First-principles data

Within DFT (PBEsol), a neutral Pt interstitial in Pt3Ga7 in Im-3m (40-atom cell, Pt-rich) is found to have an energy of formation of 0.53 eV.

Within DFT (PBE), a neutral P-on-N antisite in Al6PN2As3 in P31m (36-atom cell, from the pure elements) is found to have an energy of formation of 0.38 eV.

Within DFT (PBE), a neutral In-on-Sc antisite in Sc2InN3 in I4/mmm (30-atom cell, from the pure elements) is found to have an energy of formation of 4.51 eV.

Within DFT (PBEsol), a neutral Al-on-Ti antisite in Ti2AlN in P63/mmc (32-atom cell, from the pure elements) is found to have an energy of formation of 2.02 eV.

A neutral vacancy on the O sublattice in ScAlO3 in R-3, no. 148 (40-atom cell, from the pure elements) was studied in MACE-MPA-0 (machine-learned potential), where its energy of formation equals 6.39 eV.

Within DFT (PBEsol), a neutral vacancy on the Ni sublattice in CoNi2Si6 in Immm, no. 71 (36-atom cell, from the pure elements) is found to have an energy of formation of 2.66 eV.

A neutral Bi vacancy in LiBiO3 in R-3 (40-atom cell, from the pure elements) was studied in DFT (PBEsol), where its energy of formation equals 10.13 eV.

A neutral vacancy on the Ge sublattice (site 2 of 5) in SiGe in P1, no. 1 (30-atom cell, Ge-rich) was studied in LAK (remark: doubtful: it includes the strain energy of another functional's geometry), where its energy of formation equals 3.25 eV.

A neutral vacancy on the O sublattice in argutite (GeO2) (48-atom cell, O-rich) was studied in r2SCAN meta-GGA, where its energy of formation equals 5.07 eV.

Within DFT (PBEsol), a neutral Pd antisite on the Ni site in PdNiSi4 in R-3m, no. 166 (24-atom cell, from the pure elements) is found to have an energy of formation of 0.53 eV.

A neutral vacancy on the C sublattice in Nb2CN in Imm2, no. 44 (32-atom cell, from the pure elements) was studied in DFT (PBEsol), where its energy of formation equals 1.58 eV.

A neutral H vacancy (site 2 of 2) in RbNaH2O2 in Pm (48-atom cell, from the pure elements) was studied in DFT (PBE), where its energy of formation equals 2.76 eV.

Within PET-OMat-S (machine-learned potential), a neutral vacancy on the Sb sublattice (site 4 of 4) in Al3AsSb2 in P3m1, no. 156 (36-atom cell, from the pure elements) is found to have an energy of formation of 3.02 eV.

Within r2SCAN meta-GGA, a neutral Si vacancy in HfSiC2 in R3m (28-atom cell, from the pure elements) (remark: doubtful: it includes the strain energy of another functional's geometry) is found to have an energy of formation of 6.52 eV.

A neutral vacancy on the Ta sublattice in TaWSe4 in P-6m2, no. 187 (24-atom cell, from the pure elements) was studied in MACE-MPA-0 (machine-learned potential) (remark: doubtful: it includes the strain energy of another functional's geometry), where its energy of formation equals 3.69 eV.

Within DFT (PBEsol), neutral interstitial N in spinel Co3O4 (28-atom cell, Co-rich) (remark: doubtful: it includes the strain energy of another functional's geometry) is found to have an energy of formation of 2.89 eV.

A neutral vacancy on the Si sublattice (site 9 of 9) in GeSi9C2 in P1, no. 1 (24-atom cell, from the pure elements) was studied in PET-MAD-S 1.6 (machine-learned potential), where its energy of formation equals 2.42 eV.

Within r2SCAN meta-GGA, a neutral vacancy on the Si sublattice (next to 4 Ni) in CoNi3Si8 in Cmmm, no. 65 (24-atom cell, from the pure elements) (remark: doubtful: it includes the strain energy of another functional's geometry) is found to have an energy of formation of 1.41 eV.

A neutral Sn vacancy in SnSi3 in P-6m2 (32-atom cell, Si-rich) was studied in LAK (remark: doubtful: it includes the strain energy of another functional's geometry), where its energy of formation equals 2.13 eV.

A neutral vacancy on the K sublattice in KHg2 in Imma, no. 74 (24-atom cell, K-rich) was studied in MACE-MPA-0 (machine-learned potential), where its energy of formation equals 1.02 eV.

A neutral Al vacancy in AlAs in I-4m2 (under -1% of biaxial strain in the (001) plane, 32-atom cell, Al-rich) was studied in DFT (PBEsol), where its energy of formation equals 4.04 eV.

A neutral Zn vacancy (site 2 of 4) in Cd4Zn4STe7 in P1 (32-atom cell, from the pure elements) was studied in r2SCAN meta-GGA (remark: doubtful: it includes the strain energy of another functional's geometry), where its energy of formation equals 2.48 eV.

Within DFT (PBEsol), a neutral vacancy on the O sublattice (next to 2 Ti) in macedonite (PbTiO3) (30-atom cell, from the pure elements) is found to have an energy of formation of 4.94 eV.

A neutral vacancy on the O sublattice (next to 1 Ti) in BaPbTi2O6 in I4mm, no. 107 (30-atom cell, from the pure elements) was studied in DFT (PBEsol), where its energy of formation equals 5.07 eV.

A neutral vacancy on the Sn sublattice in GeSiCSn in P3m1, no. 156 (36-atom cell, from the pure elements) was studied in DFT (PBEsol), where its energy of formation equals 3.28 eV.

A neutral Te vacancy (site 1 of 3) in WMoSeTe3 in P3m1 (24-atom cell, from the pure elements) was studied in rev-vdW-DF2, where its energy of formation equals 2.53 eV.

A neutral vacancy on the B sublattice (site 2 of 3) in hP12-WB2 (48-atom cell, B-rich) was studied in DFT (PBE) (remark: doubtful: it includes the strain energy of another functional's geometry), where its energy of formation equals -0.65 eV.

Within PET-OMat-S (machine-learned potential), a neutral vacancy on the Zn sublattice in ZnCdSe2 in R3m, no. 160 (28-atom cell, from the pure elements) is found to have an energy of formation of 3.20 eV.

A neutral vacancy on the W sublattice (next to 2 Ge and 8 Si) in W2GeSi3 in Amm2, no. 38 (36-atom cell, from the pure elements) was studied in r²SCAN+D3(BJ) (remark: doubtful: it includes the strain energy of another functional's geometry), where its energy of formation equals 3.21 eV.

Within PET-OMat-S+D3(BJ) (machine-learned potential), a neutral Hf antisite on the Si site (site 2 of 2) in HfZrSi2O8 in I-4, no. 82 (24-atom cell, from the pure elements) is found to have an energy of formation of -1.02 eV.

A neutral vacancy on the Al sublattice (site 4 of 4) in Al4HfZrC5 in R3m, no. 160 (33-atom cell, from the pure elements) was studied in DFT (PBEsol) (remark: doubtful: it includes the strain energy of another functional's geometry), where its energy of formation equals 5.77 eV.

Neutral interstitial H in HfSnS4 in Imma, no. 74 (24-atom cell, from the pure elements) was studied in r2SCAN meta-GGA, where its energy of formation equals 0.26 eV.